First-principles data

At the DFT-r2SCAN level, the (102) surface of Mg2AgGa3 (space group Pmm2) shows a γ_surf of 0.69 J m⁻².